Simulation summary

DFT (PBEsol) predicts that VWN2 (space group Imm2) (-3% uniaxial strain along [100]) has a DOS near EF (about ±0.2 eV) of 0.474 states/eV per atom, an average band velocity magnitude at EF of 4.393 10⁵ m/s, an energy relative to the unstrained structure of 17.99 meV atom⁻¹ and a σ_uniaxial (tensile > 0) of -21.27 GPa.
PBE+rVV10L predicts that NbMoSe₃Te (space group P3m1) has a DOS near EF (about ±0.2 eV) of 0.472 states/eV per atom.
r2SCAN meta-GGA gives Pt3Zn3Sn2 (space group Pmm2) a DOS near EF (about ±0.2 eV) of 0.285 states/eV per atom.
DFT (PBEsol) predicts that ZrTi₂N₃ (space group P-3m1) (biaxial ε∥ = +1.5%, (0001) plane) has a DOS near EF (about ±0.2 eV) of 0.368 states/eV per atom, an energy relative to the unstrained structure of 6.585 meV atom⁻¹ and a mean biaxial stress (tension positive) of 7.064 GPa.